Within DFT-LDA, Zr4CuLiSb6 (I-42m) (remark: doubtful) is found to have an alloy formation enthalpy from the P-4m2 parent compounds CuZr2Sb3 and LiZr2Sb3 of 0.589 meV atom⁻¹.